Calculated properties

[DFT (r2SCAN)] BaEu3Zn2 in P4mm: lowest optical phonon at the zone centre (negative if imaginary) = 33.72 cm⁻¹
[BEEF-vdW] Li-Ti-Pd-Al compound LiTiPdAl in F-43m, #216: lowest optical phonon at the zone centre (negative if imaginary) = 205.1 cm⁻¹
[DFT (r2SCAN)] AlB2 (aluminum boride) in P6/mmm, #191, +1.2% uniaxial strain along [11-20]: lowest optical phonon at the zone centre (negative if imaginary) = 285.9 cm⁻¹
[DFT (LDA)] VO in P4/nmm: lowest optical phonon at the zone centre (negative if imaginary) = 143.1 cm⁻¹
[PET-OMAD-S (machine-learned potential)] BaAgZn2Ga in Imm2, at 1 GPa: lowest optical phonon at the zone centre (negative if imaginary) = 45.92 cm⁻¹
[PET-OMat-S (machine-learned potential)] Sn5S2Se2Te in R3m, #160: lowest optical phonon at the zone centre (negative if imaginary) = -46.99 cm⁻¹
[DFT-PBEsol] ordered In0.2Ga0.8Sb in R3m, #160, at 4.5 GPa: lowest optical phonon at the zone centre (negative if imaginary) = 21.83 cm⁻¹
[DFT-PBEsol] Ni-Au-Cu-Sn compound NiAu2CuSn2 in Immm, #71, at 16 GPa: lowest optical phonon at the zone centre (negative if imaginary) = 61.01 cm⁻¹
[BEEF-vdW] GaInAsSb in P3m1, #156: lowest optical phonon at the zone centre (negative if imaginary) = 25.35 cm⁻¹
[DFT (r2SCAN)] BaVN2 in P4/nmm: lowest optical phonon at the zone centre (negative if imaginary) = -153.8 cm⁻¹
[MACE-MPA-0 (machine-learned potential)] TiCr2SiC4 in P3m1, #156: lowest optical phonon at the zone centre (negative if imaginary) = 124.8 cm⁻¹
[HISS] MgAg2Sn in P4/mmm: lowest optical phonon at the zone centre (negative if imaginary) = 75.06 cm⁻¹